Simulation summary

Crystal; Case; Method; Remark; E(-3/-4) − E_V in terms of the 4H-SiC valence band edge [eV]
Si vacancy near the interface of SiO2 on the (0001) and (000-1) faces of 4H-SiC; 3.8 Å into the 4H-SiC from interface 2, the C face, (000-1), of 4H-SiC against SiO2, at a site bonded to 4 C; DFT-r2SCAN; "one site in one model; one charge is only metastable; the same calculation in HSE06 missed its lab check"; 3.07